Computed values

intermetallic Ba$_{2}$PdAuAl$_{6}$ (R$\bar{3}$m, No. 166)
functional: r²SCAN
volume: 23.2 Å³/atom